Computed values

Task: estimate the MACE-MPA-0 (machine-learned potential) result for P substituting for O (site 1 of 9) in monoclinic La4LuO9Sc (No. 8) (1 in 18).
Answer: energy of substitution 5.48 eV

Task: estimate the BEEF-vdW result for Bi substituting for Ga in WZ AsGa (1 in 18) (remark: doubtful: it includes the strain energy of another functional's geometry).
Answer: energy of substitution 1.93 eV

Q: What does DFT-LDA give for Mg substituting for In (next to 1 As and 3 Sb) in trigonal AlAsInSb (No. 156) (1 in 8) (remark: doubtful)?
A: The cell spin magnetic moment is 0.003 μB and the highest spin moment of any atom is 0.001 μB.

Q: What does MACE-MPA-0 (machine-learned potential) give for TiMo2 (I4/mmm) (remark: without LO-TO splitting)?
A: The top zone-centre optical mode is 247 1/cm.

Q: What does DFT (PBEsol) give for tetragonal B2V2Zr (No. 139)?
A: The D(E) averaged from about 0.2 eV below to about 0.2 eV above EF is 0.504 states/eV per atom, the polycrystalline shear modulus in the Voigt-Reuss-Hill approximation is 128.1 GPa, the Hill-averaged Young's modulus is 322.5 GPa, the elastic stiffness constant C11 is 320.6 GPa, the elastic stiffness constant C12 is 233.4 GPa and the elastic stiffness constant C13 is 98.97 GPa.

Task: estimate the DFT (PBEsol) result for monoclinic O2Sc (No. 12).
Answer: unit-cell parameter a 6.560 angstrom, unit-cell parameter b 3.361 angstrom, c-axis length 5.712 angstrom, mass per unit volume 4.080 g/cm^3, ⟨dNN⟩ 1.886 angstrom and mean bond length at the Sc site for 7-fold coordination 2.163 angstrom

Q: What does DFT (r2SCAN) give for a trigonal Hf2S(11-20) slab (No. 164) (5.1 Å film)?
A: The ⟨dNN⟩ is 2.529 angstrom, the vertical distance between the film's topmost and bottommost nuclei is 3.971 angstrom and the minimum nearest-neighbour distance is 2.494 angstrom.

Task: estimate the DFT (PBEsol) result for Fe substituting for Pb (3-fold site) in Pb3O4 (P42/mbc) (1 in 12) (remark: doubtful: the moment doesn't fit the electron count, so bands are partly filled on this k-mesh).
Answer: cell spin magnetic moment 4.133 μB and highest spin moment of any atom 3.138 μB

Task: estimate the hybrid DFT (HSE06) result for neutral C at an interstitial site in orthorhombic CoV5 (No. 65) (36-atom cell).
Answer: D(E) averaged from about 0.4 eV below to about 0.4 eV above EF 0.654 states/eV per atom

Task: estimate the DFT (r2SCAN) result for Ga substituting for Si (site 1 of 3) in trigonal Pt3Si3Ti2Zr (No. 156) (1 in 12).
Answer: unit-cell parameter a 4.207 angstrom, c-axis length 10.37 angstrom, ⟨d⟩ from the doped site to its 4 NNs 2.609 angstrom and atomic volume change ΔΩ/Ω0 0.498 %

Q: What does EAM (force field) give for Ag6Cu (R-3m)?
A: The K0 is 110 GPa.

Task: estimate the DFT (r2SCAN) result for an orthorhombic NbPdSi(010) slab (No. 62) (9.4 Å film).
Answer: D(E) averaged from about 0.2 eV below to about 0.2 eV above EF 0.706 states/eV per atom

Q: What does DFT (r2SCAN) give for the (100) surface of Ga7Al3 (C2/m) (7.4 Å film)?
A: The vacuum work function is 4.25 eV.

Q: What does GW (G0W0@r²SCAN) give for tetragonal BrCl2RbSr (No. 127)?
A: The computed band gap is 7.24 eV.

Task: estimate the DFT (PBEsol) result for a tetragonal Pt3Ru(110) slab (No. 123) (9.7 Å film).
Answer: vacuum work function 5.57 eV

Task: estimate the DFT (r2SCAN) result for tetragonal AgCuMgS4Ti (No. 82).
Answer: θD^el 265.2 K